Simulation summary

| crystal | space group | method | r2SCAN gap without the coupling [eV] | measured |
|---|---|---|---|---|
| Ca2AlNbO6 | C2/m | r²SCAN | 3.76 | - |
| LiBe2AlS4 | I-42m | r²SCAN | 3.70 | - |
| Rb2PtS2 | Cmc21 | r²SCAN | 1.51 | - |
| AgAt | F-43m | r²SCAN | 0.89 | - |
| eitelite Na2Mg(CO3)2 | - | r²SCAN | 5.28 | - |
| ordered Cs0.5Na0.5C | Pbcm | r²SCAN | 3.63 | - |
| C6H24Br2N4O2 | P21/c | r²SCAN | 5.17 | - |
| C14H8Cl2N2O4 | P-1 | r²SCAN | 1.40 | - |
| K3Al2(AsO4)3 | Pna21 | r²SCAN | 4.21 | - |
| ordered ZrI1.5Br1.5 | P-62m | r²SCAN | 0.31 | - |
| AlPSe2S2 | P222 | r²SCAN | 1.84 | - |
| La2AgSbS5 | Cmc21 | r²SCAN | 0.60 | - |
| CaBiGaO4 | Cmcm | r²SCAN | 2.15 | - |
| C12H12Br2CdN2O2 | P-1 | r²SCAN | 2.76 | - |
| GeSbSe | Pnna | r²SCAN | 1.36 | - |
| InClF2 | P42/mnm | r²SCAN | 3.38 | - |
| Ba3SnS5 | I4/mcm | r²SCAN | 2.10 | - |
| Sr5(BO3)3Cl | C2221 | r²SCAN | 4.59 | - |
| SrAsO3 | P1 | r²SCAN | 3.89 | - |
| PbO | I4/m | r²SCAN | 1.66 | PbO (phase not stated): band gap 2.0 eV (indirect) |
| NaBa3Y3Si6O20 | Ama2 | r²SCAN | 5.40 | - |
| YAlO3 | Pmc21 | r²SCAN | 4.99 | - |
| C19H11NO2 | Pc | r²SCAN | 1.64 | - |
| Sr2CaTi3O9 | Fmm2 | r²SCAN | 2.49 | - |
| CsLiBeBr4 | P21/m | r²SCAN | 5.08 | - |
| Mg6Sb2PN | Fm-3m | r²SCAN | 1.10 | - |
| SrHgZn2F8 | I-4 | r²SCAN | 3.60 | - |
| PbGa2S4 | Fddd | r²SCAN | 2.77 | band gap 2.38 eV (orthorhombic) |
| Tl2PbBe2F8 | R-3m | r²SCAN | 5.06 | - |
| SrCu2TiS4 | I222 | r²SCAN | 0.52 | - |
| MgSn(AsO4)2 | C2/m | r²SCAN | 2.54 | - |
| BaZrCl6 | C2/c | r²SCAN | 3.78 | - |